{"compound": "InAl2PAs2", "space_group": "I-4m2, No. 119", "system": "-3% uniaxial strain along [110]", "method": "r²SCAN", "minimum optical phonon frequency ω_min at the Γ point (imaginary modes negative) [cm^-1]": 66.37, "average κL at room temperature [W/mK]": 21.55, "lattice thermal conductivity perpendicular to the c axis at room temperature [W/mK]": 25.26, "isotopically pure lattice thermal conductivity κ_pure at room temperature, averaged over x, y and z [W/mK]": 21.59}
{"compound": "SrCdF4", "space_group": "I41/a, No. 88", "method": "r²SCAN", "minimum optical phonon frequency ω_min at the Γ point (imaginary modes negative) [cm^-1]": 32.32, "mean clamped-ion dielectric constant": 2.387, "n_avg (long-wavelength limit, mean over directions)": 1.545, "Δn (ne − no)": 0.002}
{"compound": "Cs2Ac2SeS3", "space_group": "Pm", "system": "+0.8% uniaxial strain along [100]", "method": "PBEsol", "minimum optical phonon frequency ω_min at the Γ point (imaginary modes negative) [cm^-1]": 40.46, "mean clamped-ion dielectric constant": 4.751, "n_avg (long-wavelength limit, mean over directions)": 2.180}
{"compound": "1T-TaS2", "method": "LDA", "minimum optical phonon frequency ω_min at the Γ point (imaginary modes negative) [cm^-1]": 235.1}